{"formula": "gaseous SiOClBr", "case": "name: bromochlorooxosilicon", "xc": "ωB97M-V//ωB97X-D3(BJ)", "Si 3s share of the extra electron's orbital in the relaxed anion [%]": 28, "Si 3p share of the extra electron's orbital in the relaxed anion [%]": 23, "O 2p share of the extra electron's orbital in the relaxed anion [%]": 18, "Br 4p share of the extra electron's orbital in the relaxed anion [%]": 14, "Cl 3p share of the extra electron's orbital in the relaxed anion [%]": 10, "share of the extra electron's orbital in the relaxed anion that lies outside the free atoms' occupied shells [%]": 7}
{"formula": "a-InGaZnO4 model prepared by cooling at 3 K/ps", "case": "Zn atom (bonded to 5 O and 1 H; to 5 O without the defect; 1.75 Å from the defect) at an O vacancy holding two H (charge 0; as two H on metals; the missing O was bonded to 1 In, 1 Ga and 1 Zn; nearest metals Zn at 2.1 Å, In at 2.1 Å, Zn at 2.7 Å, Ga at 3.0 Å and Ga at 3.1 Å)", "xc": "DFT (r2SCAN)", "remark": "such values missed their lab check; a learned potential made the glass", "quadrupole coupling C_Q of ⁶⁷Zn [MHz]": -16.5, "field-gradient asymmetry η": 0.54}
{"formula": "the reaction CH2NH* → CH2N* + H* on Mo(111)", "xc": "harmonic transition-state theory on optB88-vdW//rev-vdW-DF2", "remark": "the same calculation in rev-vdW-DF2 missed its lab check on barriers", "log10 of the forward rate constant in s⁻¹ (200 °C)": 2.8, "log10 of the forward rate constant in s⁻¹ (300 °C)": 4.6, "log10 of the forward rate constant in s⁻¹ (400 °C)": 5.9, "log10 of the backward rate constant in s⁻¹ (300 °C, per site at unit coverages)": 0.6, "log10 of the reaction probability per collision from the gas (300 °C)": 0.0}
{"formula": "gas-phase reaction Ti(C6H6)2 → Ti(C6H6) + C6H6", "xc": "ωB97M-V//PBE0-D3(BJ)", "remark": "not checked against measurements; unsure, as CCSD(T) disagrees; a ground state's spin is unsure", "reaction enthalpy at 298 K [kJ/mol]": 280.8}
{"formula": "amorphous indium gallium zinc oxide with an atomic ratio of In:Ga:Zn = 4:1:1", "case": "O atom (bonded to 3 In and 1 Zn; 3.02 Å from the defect) at an O vacancy holding one H (charge +1; as H on metal; the missing O was bonded to 3 In and 1 Ga; nearest metals In at 2.2 Å, In at 2.3 Å, Zn at 2.8 Å, In at 2.8 Å and Ga at 3.3 Å)", "xc": "DFT (r2SCAN)", "remark": "such values missed their lab check; a learned potential made the glass", "quadrupole coupling C_Q of ¹⁷O [MHz]": 2.98, "field-gradient asymmetry η": 0.25}
{"formula": "an isolated pair of neutral Ca and Zr atoms", "case": "lowest electronic state found, spin-unrestricted", "xc": "scalar-relativistic Hartree-Fock", "remark": "unlike r2SCAN's", "net number of unpaired spins (0.25 Å apart)": 4}
{"formula": "H-terminated Si(001)-(2×1)", "case": "reaction SiH3CH3(g) + H* → SiH2CH3* + H2(g) (exchange with a surface group; the two bonds swap partners) at a surface Ge atom next to Si, 2.36 nm² cell", "xc": "r2SCAN+rVV10", "remark": "not checked against measurements; a state may be no true minimum", "reaction energy (from the separated reactants to the adsorbed products, before desorption) [eV]": -0.35, "desorption energy of the gaseous product [eV]": 0.02}
{"formula": "beta-Si3N4", "case": "iridium replacing silicon, in its lowest form at each charge", "xc": "hybrid DFT (HSE06)", "remark": "the spin is unsure; not checked against measurements", "relaxation volume (charge -1, Fermi level at the valence band top) [Å³]": 8.4, "relaxation volume (charge -1, Fermi level at the conduction band bottom) [Å³]": 6.2}